First-principles data

compound	space group	case	theory	remark	net spin moment of the cell [μB]	largest spin moment on one atom [μB]
CuFeHf2O6	R3	neutral Hf interstitial, 40-atom cell	r²SCAN	-	16	3.478
ordered PbCl0.5I1.5	P3m1, trigonal	neutral I-site vacancy (VI) (site 4 of 6), 36-atom cell	LDA	doubtful: the moment doesn't fit the electron count, so bands are partly filled on this k-mesh	0.556	0.081
Ba2ZrTiO6	Fm-3m	neutral Ti vacancy, 40-atom cell	PBEsol	doubtful: the moment doesn't fit the electron count, so bands are partly filled on this k-mesh	3.336	0.406
ordered MoSSe0.5Te0.5	P3m1, trigonal	Al on the Mo site (AlMo) (site 4 of 4), 1 in 12	r²SCAN+rVV10	doubtful	0.125	0.147
ordered Cd0.25Mg0.5Zn0.25Te	Cm, monoclinic	In on the Mg site (InMg) (site 2 of 2), 12.5% In	PBEsol	doubtful	0.180	0.041
manganese monoselenide	R-3m, rhombohedral	neutral Mn-site vacancy (VMn), 28-atom cell	r²SCAN+rVV10	doubtful: the moment doesn't fit the electron count, so bands are partly filled on this k-mesh	3.305	4.334
MgTlH3	Pm-3m, cubic	Cd on the Tl site (CdTl), 1 in 8	mBJ	-	1	0.361
KIF4	Fmmm	Se substituting for I, 1 in 4	AM05	-	1	0.496